When Hg incorporated on the Zn sublattice (Hg_Zn) in Ba2ZnSb2 in C2/c, no. 15 (1 in 6) is calculated with PBEsol, the ΔE_sub is 0.2 eV.
We ran r2SCAN+D3(BJ) on Sb incorporated on the Sn sublattice (Sb_Sn) in alpha-SnO (1 in 16) and found that its ΔE_sub is 1.2 eV.
When Bi incorporated on the S sublattice (Bi_S) (site 1 of 2) in HgS in P6_3mc, no. 186 (under +0.75% of biaxial strain in the (0001) plane, 1 in 16) is calculated with MACE-MPA-0 (machine-learned potential), the ΔE_sub is 1.2 eV.
When Cu incorporated on the Li sublattice (Cu_Li) (site 4 of 6) in Li11Mg in P-6m2, no. 187 (1 in 44) is calculated with PBE (remark: doubtful: it includes the strain energy of another functional's geometry), the ΔE_sub is 0.2 eV.
We ran r2SCAN on K incorporated on the Na sublattice (K_Na) (site 3 of 3) in ordered NaCl0.8Br0.2 in C2/m, no. 12 (1 in 15) and found that its ΔE_sub is 0.0 eV.
When Bi incorporated on the Zr sublattice (Bi_Zr) (site 2 of 2) in Zr3SiO8 in Cmmm, no. 65 (1 in 6) is calculated with r2SCAN, the ΔE_sub is 8.3 eV.
We ran r2SCAN on Se incorporated on the Br sublattice (Se_Br) in YBi2O4Br in P4/mmm, no. 123 (1 in 4) (remark: doubtful) and found that its ΔE_sub is 2.5 eV.
We ran MACE-MPA-0 (machine-learned potential) on In substituting for Al in MgAl in R-3m (1 in 16) and found that its ΔE_sub is -0.1 eV.
We ran PBE+D3(BJ) on Bi incorporated on the Mg sublattice (Bi_Mg) (site 2 of 3) in ordered Mg0.375Zn0.625O in Imm2, no. 44 (1 in 6) and found that its ΔE_sub is 5.4 eV.
We ran PBEsol on Cr incorporated on the Mo sublattice (Cr_Mo) in wolframite-type MnMoO4 in P2/c, no. 13 (1 in 4) and found that its ΔE_sub is 0.3 eV.
We ran PBEsol on F incorporated on the C sublattice (F_C) (site 4 of 4) in Si2C3 in I-4m2, no. 119 (1 in 30) (remark: doubtful: it includes the strain energy of another functional's geometry) and found that its ΔE_sub is 0.8 eV.
We ran r2SCAN on Ca incorporated on the Sr sublattice (Ca_Sr) in cubic SrTiO3 (1 in 8) (remark: doubtful: the cell's symmetry or starting geometry may have kept it from a lower structure) and found that its ΔE_sub is 0.4 eV.
We ran PET-OMAD-S (machine-learned potential) on As substituting for Ge in GeSi3 in Amm2 (under +0.75% of biaxial strain in the (11-20) plane, 1 in 8) and found that its ΔE_sub is 0.3 eV.
When Ga substituting for Si (next to 2 Ge, 3 Mo, 3 Si and 2 W) in W2MoGe2Si4 in Cm (1 in 12) is calculated with PET-OMat-S (machine-learned potential), the ΔE_sub is 0.5 eV.
We ran PBE on Sn incorporated on the Ga sublattice (Sn_Ga) (site 2 of 5) in ordered GaP0.8As0.2 in Cm, no. 8 (1 in 15) (remark: doubtful: it includes the strain energy of another functional's geometry) and found that its ΔE_sub is 1.7 eV.
We ran PET-MAD-S 1.6 (machine-learned potential) on Ge incorporated on the In sublattice (Ge_In) in 2H delafossite AgInO2 (1 in 8) and found that its ΔE_sub is 0.6 eV.
We ran PBE on Pd incorporated on the Cu sublattice (Pd_Cu) in RbCuHfN2 in P-4m2, no. 115 (1 in 6) and found that its ΔE_sub is 0.9 eV.
When Nb incorporated on the Hf sublattice (Nb_Hf) in C15 HfZn2 (1 in 8) is calculated with PBE (remark: doubtful: it includes the strain energy of another functional's geometry), the ΔE_sub is 0.3 eV.
We ran PET-OMAD-S+D3(BJ) (machine-learned potential) on Br incorporated on the S sublattice (Br_S) in Hg3S2Te in C2, no. 5 (1 in 8) and found that its ΔE_sub is -0.2 eV.
When Zn incorporated on the Ga sublattice (Zn_Ga) in ordered In0.5Ga0.5As in P3m1, no. 156 (under -1.5% of biaxial strain in the (0001) plane, 1 in 9) is calculated with PET-MAD-S 1.6 (machine-learned potential), the ΔE_sub is 0.4 eV.
We ran SevenNet-0 (machine-learned potential) on As substituting for Si (site 2 of 3) in CSi7 in R3 (1 in 28) and found that its ΔE_sub is 0.2 eV.
We ran PBEsol on Sc substituting for Ti in TiNiSi2 in P4/mmm (1 in 8) and found that its ΔE_sub is 0.3 eV.
We ran PBEsol on C incorporated on the N sublattice (C_N) (site 4 of 4) in ordered Sc0.25In0.25Ga0.5N in Pm, no. 6 (1 in 16) and found that its ΔE_sub is 3.7 eV.
When Cl incorporated on the O sublattice (Cl_O) in OsO3 in Pm-3m, no. 221 (1 in 24) is calculated with LDA (remark: doubtful: it includes the strain energy of another functional's geometry), the ΔE_sub is 2.0 eV.
We ran PBEsol on Hg incorporated on the Al sublattice (Hg_Al) in ordered Ga0.5Al0.5P in P3m1, no. 156 (1 in 9) and found that its ΔE_sub is 2.3 eV.
We ran PBE on Si incorporated on the P sublattice (Si_P) in ordered AlP0.25Sb0.75 in Pmm2, no. 25 (under +2% of biaxial strain in the (001) plane, 1 in 4) (remark: doubtful: it includes the strain energy of another functional's geometry) and found that its ΔE_sub is 1.7 eV.
When Nb substituting for W in WS3 in Pm-3m (1 in 8) is calculated with PBEsol (remark: doubtful), the ΔE_sub is -1.3 eV.
We ran MACE-MPA-0 (machine-learned potential) on Au incorporated on the Cu sublattice (Au_Cu) in S-MgCuAl2 (1 in 8) and found that its ΔE_sub is -0.6 eV.
When Zr incorporated on the Hf sublattice (Zr_Hf) in HfSnS4 in P3m1, no. 156 (1 in 4) is calculated with r2SCAN+rVV10 (remark: doubtful: it includes the strain energy of another functional's geometry), the ΔE_sub is 0.1 eV.
When Sc incorporated on the Nb sublattice (Sc_Nb) in NbSF2 in P4/mmm, no. 123 (1 in 8) is calculated with RPBE (remark: doubtful: it includes the strain energy of another functional's geometry), the ΔE_sub is -3.6 eV.
We ran PET-OMat-S (machine-learned potential) on Cr substituting for W in TaWS3Te in P3m1 (1 in 4) (remark: doubtful: it includes the strain energy of another functional's geometry) and found that its ΔE_sub is 0.3 eV.
We ran r2SCAN+rVV10 on Ga incorporated on the Si sublattice (Ga_Si) (next to 3 Hf and 6 Rh) in Hf3Rh3Si2Ge in P3, no. 143 (1 in 6) (remark: doubtful: it includes the strain energy of another functional's geometry) and found that its ΔE_sub is 0.5 eV.